Simulation summary

According to HSE06 hybrid DFT, a Lu_In center in delafossite copper indium oxide (site fraction 1/7) (remark: doubtful: it includes the strain energy of another functional's geometry) has an energy of substitution of -4.9 eV. At the PET-OMAD-S (machine-learned potential) level, a neutral Au vacancy (site 2 of 2) in Pd12Au3Bi (P4/mmm) (32-atom cell, from the pure elements) shows a defect formation enthalpy ΔH_f of 1.7 eV.